According to r2SCAN, ScMnN2 in C2/m, no. 12 has an electric field gradient Vzz at Mn of 1.00 ×10²¹ V/m², an EFG asymmetry (Mn) of 0.38, a magnitude of the Mn quadrupole coupling constant of 7.96 MHz, a position of the highest-frequency peak in the manganese NQR spectrum of 2.32 MHz, an electric field gradient Vzz at Sc of -1.63 ×10²¹ V/m² and an EFG asymmetry (Sc) of 0.59.
At the r2SCAN level, Ti3C2S in P6_3/mmc, no. 194 shows an electric field gradient Vzz at C of 0.57 ×10²¹ V/m², an EFG asymmetry (C) of 0.00, an electric field gradient Vzz at S of 2.64 ×10²¹ V/m², an EFG asymmetry (S) of 0.00, a magnitude of the S quadrupole coupling constant of 4.43 MHz and a position of the highest-frequency peak in the sulfur NQR spectrum of 2.22 MHz.
According to r2SCAN+rVV10, Cs2Li2USe4 in C2/m has an electric field gradient Vzz at Cs of -6.50 ×10²¹ V/m², an EFG asymmetry (Cs) of 0.03, a magnitude of the Cs quadrupole coupling constant of 0.539 MHz, a position of the highest-frequency peak in the cesium NQR spectrum of 0.115 MHz, an electric field gradient Vzz at Li of -0.044 ×10²¹ V/m² and an EFG asymmetry (Li) of 0.90.
At the r2SCAN level, VMnFe6 in Pm-3 shows an electric field gradient Vzz at V of 0.00 ×10²¹ V/m², an electric field gradient Vzz at Mn of 0.00 ×10²¹ V/m², an electric field gradient Vzz at Fe of -4.28 ×10²¹ V/m² and an EFG asymmetry (Fe) of 0.69.